Within r2SCAN+rVV10, a wurtzite Al$_{0.67}$Sc$_{0.33}$N(0001) capacitor with short-circuited Ta(111) electrodes (8 cation planes thick, ordered alloy with zigzag chains of the rarer cation, bcc Ta strained to fit the film, single domain) (remark: not checked against measurements; the electrode is strained by up to 5.3%; an electrode reconstructed; an interface reacted) is found to have an out-of-plane zero-field polarization of the structure in the film's middle (counted from the layered hexagonal structure) of 102.9 μC/cm², an electric displacement field in the film's middle of 101.5 μC/cm² and an out-of-plane strain in the film's middle (relative to the bulk at the same in-plane lattice) of -0.3 %.
Within r2SCAN+rVV10, a shorted capacitor of tetragonal (P4mm) PbTiO3 (001) between MoO2-ended SrMoO3(001) electrodes (17 cation planes thick, ending in PbO, cubic perovskite SrMoO3 strained to fit the film, abrupt single-domain model) (remark: not checked against measurements; carriers spilled into the film in r2SCAN+rVV10, so barriers and fields reflect a pinned band edge, not the interface) is found to have an out-of-plane zero-field polarization of the structure in the film's middle of 70.3 μC/cm².
Within r2SCAN+rVV10, a wurtzite Al$_{0.67}$Sc$_{0.33}$N(0001) capacitor with short-circuited Pt(111) electrodes (8 cation planes thick, ordered alloy with zigzag chains of the rarer cation, fcc Pt strained to fit the film, single domain, with 1 N added for each outermost cation at its top interface, polarized toward the top interface) (remark: not checked against measurements) is found to have an out-of-plane zero-field polarization of the structure in the film's middle (counted from the layered hexagonal structure) of 105.3 μC/cm², an electric displacement field in the film's middle of 105.2 μC/cm², an out-of-plane strain in the film's middle (relative to the bulk at the same in-plane lattice) of -0.1 % and a mean out-of-plane polar cation-anion offset in the bulk of 0.50 Å.
Within r2SCAN+rVV10, a shorted capacitor of wurtzite Al0.67Sc0.33N (0001) between Ti-ended TiN(111) electrodes (8 cation planes thick, ordered alloy with zigzag chains of the rarer cation, at +1% biaxial strain, rock-salt TiN strained to fit the film, abrupt single-domain model) (remark: not checked against measurements) is found to have an out-of-plane zero-field polarization of the structure in the film's middle (counted from the layered hexagonal structure) of 106.4 μC/cm², an electric displacement field in the film's middle of 109.5 μC/cm², an out-of-plane strain in the film's middle (relative to the bulk at the same in-plane lattice) of 0.9 % and a mean out-of-plane polar cation-anion offset in the bulk of 0.47 Å.
a short-circuited Cr(001)/PbTiO$_{3}$(001)/Cr(001) capacitor with a tetragonal P4mm film (17 cation layers, TiO$_{2}$-terminated, bcc Cr strained to match the film, abrupt interfaces, single domain) was studied in r2SCAN+rVV10 (remark: not checked against measurements; carriers spilled into the film in r2SCAN+rVV10, so barriers and fields reflect a pinned band edge, not the interface), where its out-of-plane zero-field polarization of the structure in the film's middle equals 81.2 μC/cm² and its electric displacement field in the film's middle equals 80.2 μC/cm².
a shorted metal-ferroelectric-metal structure of Pca2_1 Hf$_{0.5}$Zr$_{0.5}$O$_{2}$(001) with Ti-terminated TiN(111) as top and bottom electrodes (8-cation-layer single-domain film, chemically ordered alloy, rock-salt TiN electrodes strained to match it, abrupt interfaces, polarization relative to cubic fluorite, O-enriched top interface (1/6 atom added per outermost cation), polarized toward the top electrode) was studied in r2SCAN+rVV10 (remark: not checked against measurements), where its out-of-plane zero-field polarization of the structure in the film's middle (counted from cubic fluorite) equals 53.1 μC/cm², its out-of-plane strain in the film's middle (relative to the bulk at the same in-plane lattice) equals 0.1 % and its mean out-of-plane polar cation-anion offset in the bulk equals 0.29 Å.
Within r2SCAN+rVV10, the short-circuited CoSi$_{2}$/o-Hf$_{0.5}$Zr$_{0.5}$O$_{2}$/CoSi$_{2}$ heterostructure (polar Pca2_1 phase, Si-terminated electrodes, all layers (001)-oriented) (t = 4 cation layers, ordered alloy, fluorite CoSi$_{2}$ strain-matched to the film, abrupt monodomain model, P = 0 for cubic fluorite) (remark: not checked against measurements; the electrode is strained by up to 5.1%; rough, as the film has no bulk-like middle) is found to have an out-of-plane zero-field polarization of the structure in the film's middle (counted from cubic fluorite) of 54.0 μC/cm² and an out-of-plane strain in the film's middle (relative to the bulk at the same in-plane lattice) of -0.1 %.